First-principles data

Calculations on Cd2HgSTe2 [I-4m2] with r²SCAN yield a minimum optical phonon frequency ω_min at the Γ point (imaginary modes negative) of 20.40 cm⁻¹, an orientation-averaged phonon thermal conductivity at 300 K of 1.159 W m⁻¹ K⁻¹, a lattice thermal conductivity perpendicular to the c axis at 300 K of 1.326 W m⁻¹ K⁻¹ and an average lattice thermal conductivity of the isotopically pure crystal at 300 K of 1.167 W m⁻¹ K⁻¹. With HISS, we obtain for Ba1 Ga1 Zn1 [P-6m2, hexagonal] an average DOS within approximately ±0.2 eV of the Fermi level of 0.736 states/eV per atom, an average Fermi velocity of 4.399 10⁵ m/s, a G_VRH of 11.68 GPa, a Hill-averaged Young's modulus of 31.41 GPa, an elastic modulus C11 of 49.27 GPa and an elastic modulus C12 of 34.48 GPa. Calculations on Co2 Ir1 La1 [C2/m, monoclinic] with SevenNet-0 (machine-learned potential) yield a cell volume per atom of 18.3 A^3/atom. Calculations on Ga1 N1 Sr2 Ti1 [P4/mmm, tetragonal] with r²SCAN yield an average DOS within approximately ±0.2 eV of the Fermi level of 0.316 states/eV per atom, a spin polarization P close to the Fermi level of 32.43 %, a maximum local spin moment of 0.765 Bohr magnetons, an isotropically averaged Drude plasma energy of 2.797 eV, an intraband plasma frequency ωp (E ∥ ab) of 1.986 eV and a c-axis unscreened plasma energy of 3.946 eV. Calculations on Be1 Cd2 Hg1 S4 [R3m, rhombohedral] with B3LYP yield a calculated electronic band gap of 1.90 eV. With Tersoff (force field), we obtain for Ge3 Si5 [R3m, rhombohedral] a cell volume per atom of 21.0 A^3/atom. With evGW0@r2SCAN, we obtain for In8 N1 P7 [P-4m2, tetragonal] a calculated electronic band gap of 0.43 eV. With r²SCAN, we obtain for Bi1 O4 Rb2 Sb1 [C2, monoclinic] (uniaxial [100] strain of +3%, laterally clamped) an E_strained − E_unstrained of 2.782 meV atom⁻¹ and a uniaxial stress (tension positive) of 1.359 GPa. Calculations on Ca1 Cu4 In1 [F-43m, cubic] with GGA-PBEsol yield an isotropic Poisson ratio (VRH) of 0.307, a longitudinal acoustic velocity (polycrystalline average) of 4.601 km s⁻¹, a vt (polycrystal) of 2.429 km s⁻¹ and a Debye temperature from elastic wave velocities of 326.4 K. With MACE-MPA-0 (machine-learned potential), we obtain for As1 Ca2 Li2 P1 [P-6m2, hexagonal] a cell volume per atom of 20.3 A^3/atom. Calculations on Al2 Mg2 S2 Se3 [P-3m1, trigonal] (-4.5% uniaxial deformation along [1-100]) with PET-OMAD-S+D3(BJ) (machine-learned potential) yield a cell volume per atom of 20.4 A^3/atom. With r²SCAN, we obtain for Al3 Ga2 Zr1 [P-4m2, tetragonal] a mass density of 4.789 g/cm^3, a ⟨dNN⟩ of 2.629 angstrom, an a of 4.029 angstrom, a c lattice constant of 6.655 angstrom and a mean distance between the zirconium site and the 12 closest atoms of 2.875 angstrom. Calculations on S4 Ta1 W1 [P-6m2, hexagonal] with LDA (remark: doubtful: it includes the strain energy of another functional's geometry) yield an E_f of -1.12 eV atom⁻¹. Calculations on Mg1 Rh1 Zr2 [P4mm, tetragonal] (at 6 gigapascals) with GGA-PBEsol (remark: without LO-TO splitting) yield a highest optical phonon frequency at Γ of 311 cm⁻¹. Calculations on Al4 O2 Se3 [C2/m, monoclinic] with r²SCAN (remark: without LO-TO splitting) yield a highest optical phonon frequency at Γ of 663 cm⁻¹. With r²SCAN, we obtain for LaSc2NC2 [P-3m1] an E_f of -0.55 eV atom⁻¹. Calculations on Ge4 Pb7 Si1 [P3m1, trigonal] (in the Sn7Ge4Si lattice) with PET-OMat-S (machine-learned potential) (remark: without LO-TO splitting) yield a highest optical phonon frequency at Γ of 262 cm⁻¹. Calculations on CuNb2Sb3 [P-4m2] (-1.5% uniaxial strain along [001]) with HSE yield a minimum optical phonon frequency ω_min at the Γ point (imaginary modes negative) of 94.20 cm⁻¹. With r²SCAN, we obtain for Na3PSe4 [Pmn21] an average electron effective mass of 0.48 m₀. Calculations on Hf3ZrSn2 [P-4m2] (-0.5% biaxial strain in the (001) plane) with PET-OMat-S (machine-learned potential) yield a minimum optical phonon frequency ω_min at the Γ point (imaginary modes negative) of 56.89 cm⁻¹. Calculations on Ag2In [Cm] with r²SCAN yield a minimum optical phonon frequency ω_min at the Γ point (imaginary modes negative) of 56.33 cm⁻¹. With Stillinger-Weber (force field), we obtain for Hg3 S5 Se3 Zn5 [P3m1, trigonal] a bulk modulus K of 76 GPa. With r2SCAN+D3(BJ), we obtain for Pt2 S3 Se3 Ti1 [P3m1, trigonal] an average DOS within approximately ±0.2 eV of the Fermi level of 0.098 states/eV per atom. With HSE, we obtain for NaHS [C2] a calculated electronic band gap of 4.28 eV.